Simulation summary

## Ni4Cu2Si7 (space group C2/m, No. 12)
r2SCAN meta-GGA results
resistivity–mean free path product along the worst axis: 57.7 ×10⁻¹⁶ Ω m²

## TiRhPdGe (space group I-4m2)
r2SCAN meta-GGA results
resistivity–mean free path product along the worst axis: 20.9 ×10⁻¹⁶ Ω m²

## Sc2Ti4Cu3N3 (space group C2/c)
r2SCAN meta-GGA results
resistivity–mean free path product along the worst axis: 29.5 ×10⁻¹⁶ Ω m²

## ScSi2 (space group C2/m, No. 12)
r2SCAN meta-GGA results
resistivity–mean free path product along the worst axis: 39.8 ×10⁻¹⁶ Ω m²

## Ba8Ir2Au (space group C2/m, No. 12)
r2SCAN meta-GGA results
resistivity–mean free path product along the worst axis: 57.8 ×10⁻¹⁶ Ω m²

## Mg8Zn2Al (space group Immm, No. 71)
r2SCAN meta-GGA results
resistivity–mean free path product along the worst axis: 15.9 ×10⁻¹⁶ Ω m²

## Ca3Zn8Ga3 (space group Immm, No. 71)
r2SCAN meta-GGA results
resistivity–mean free path product along the worst axis: 20.6 ×10⁻¹⁶ Ω m²

## Ni6SbSe2 (space group I4mm, No. 107)
r2SCAN meta-GGA results
resistivity–mean free path product along the worst axis: 42.1 ×10⁻¹⁶ Ω m²
spin polarisation of the current: 31 %

## WRu4Ga3 (space group R-3m, No. 166)
r2SCAN meta-GGA results
resistivity–mean free path product along the worst axis: 26.1 ×10⁻¹⁶ Ω m²

## Ca2AgAl (space group P21/m)
r2SCAN meta-GGA results
resistivity–mean free path product along the worst axis: 39.9 ×10⁻¹⁶ Ω m²

## Cu3Co3S8 (space group R-3m)
r2SCAN meta-GGA results
resistivity–mean free path product along the worst axis: 23.7 ×10⁻¹⁶ Ω m²

## LaCo2SbN (space group Cmcm, No. 63)
r2SCAN meta-GGA results
resistivity–mean free path product along the worst axis: 28.7 ×10⁻¹⁶ Ω m²

## Hf6FeZn5 (space group Immm, No. 71)
r2SCAN meta-GGA results
resistivity–mean free path product along the worst axis: 35.6 ×10⁻¹⁶ Ω m²
spin polarisation of the current: 25 %

## MgNi2P (space group Cmcm)
r2SCAN meta-GGA results
resistivity–mean free path product along the worst axis: 13.9 ×10⁻¹⁶ Ω m²

## ZrTiIn2 (space group P4/mmm, No. 123)
r2SCAN meta-GGA results
resistivity–mean free path product along the worst axis: 36.3 ×10⁻¹⁶ Ω m²
spin polarisation of the current: -24 %

## CaPdAlGe2 (space group I-4m2, No. 119)
r2SCAN meta-GGA results
resistivity–mean free path product along the worst axis: 27.7 ×10⁻¹⁶ Ω m²